Compound, Symmetry, Theory, Remark, Site magnetic moment (max.) [μB], Magnetisation μ0M [T], Energy of the lowest non-ferromagnetic order relative to the ferromagnetic state [meV per magnetic atom]
PtCu4O5, Cccm, r2SCAN+U+rVV10, -, 0.63, 0.00, -33
VO7N2, P4/ncc, r2SCAN+U+rVV10, the magnetic order is undecided, 0.73, 0.00, 0.0